Computed values

orthorhombic SnCo<sub>2</sub>Se<sub>4</sub> in Pmn2<sub>1</sub>, orthorhombic
functional: r2SCAN
energy of formation: -0.34 eV per atom

trigonal silver hexachloroplatinate in P-31m, trigonal
functional: LDA
energy of formation: -0.63 eV per atom
experimental value: Ag2PtCl6 (Fm-3m): formation enthalpy = -527 kJ/mol (single crystal, 298 K)

triclinic Co<sub>4</sub>F<sub>11</sub> in P1, triclinic
functional: r²SCAN+U
energy of formation: -2.10 eV per atom

LuMn4GeP in Pmn21
functional: r2SCAN
energy of formation: -0.56 eV per atom

tetragonal Pt<sub>2</sub>LaSi<sub>2</sub> in I4/mmm, tetragonal
functional: r2SCAN
energy of formation: -1.09 eV per atom

orthorhombic CuCa<sub>3</sub>Ba in Cmcm, orthorhombic
functional: PBE
energy of formation: -0.05 eV per atom

monoclinic copper(I) perrhenate in C2/c, monoclinic
functional: r²SCAN+rVV10
energy of formation: -1.43 eV per atom

Eu2ZnH4Br2 in C2/c
functional: r2SCAN
energy of formation: -1.01 eV per atom